{"compound": "tetragonal Sc5GeS4", "space_group": "No. 87", "system": "(100) facet, 8.2 Å film", "method": "HSE06 hybrid DFT", "remark": "doubtful", "work function [eV]": 2.9}
{"compound": "tetragonal InRh8", "space_group": "No. 139", "method": "PET-OMat-S (machine-learned potential)", "volume [Å³/atom]": 15}
{"compound": "orthorhombic Cd2Mg2RbKCs2Sb4", "space_group": "No. 42", "method": "SCAN", "energy of formation [eV/atom]": -0.6}
{"compound": "NiGaSi2O6", "space_group": "R3", "method": "vdW-DF2", "volume [Å³/atom]": 10}